Compound, Space group, Case, Method, εs
C6H6INO, P21, -, r²SCAN+D3(BJ), 3.6
Y2ScAlO6, R-3, -0.8% uniaxial strain along [0001], PBEsol, 26.1
wurtzite MgSe, P63mc, -2.25% uniaxial strain along [1-100], PBEsol, 7.2
AgGaCl3Br, P1, -, PBEsol, 5.4